DFT results

| Formula | Symmetry | System | Functional | Remark | Result |
|---|---|---|---|---|---|
| FeNi2W | P4/mmm | - | DFT-PBEsol | - | D(E) averaged from about 0.4 eV below to about 0.4 eV above E_F 0.762 states/eV per atom |
| cerium gallate | Pnma | - | DFT-PBEsol | - | volume 11.6 A^3/atom |
| famatinite Cu3SbS4 | I-42m | Ge substituting for S (Ge_{S}), 1 out of 16 | MACE-MPA-0 (machine-learned potential) | - | substitutional energy 0.90 eV |
| V7W2Mo2 | C2/m | (100) surface, 5.4 Å film | DFT-PBEsol | - | surface energy σ 3.47 J m⁻² |
| ScIn3GaN5 | R3m | neutral N monovacancy (V_{N}) (next to 3 In and 1 Sc), 30-atom host supercell | hybrid DFT (HSE06) | doubtful | total spin moment m_s of the cell 1 μB |
| YSc2InN4 | Cmmm | Ge substituting for In (Ge_{In}), 1 out of 6 | DFT (r2SCAN) | doubtful | substitutional energy 1.27 eV |
| TiTaAl4 | Cmcm | - | MACE-MPA-0 (machine-learned potential) | - | frequency of the lowest Γ-point optical mode (negative values denote imaginary frequencies) 103.4 cm-1 |
| ZrAgAl | P6_3/mmc | - | DFT (r2SCAN) | - | cell parameter a 4.530 Å; length of lattice vector c 6.293 Å |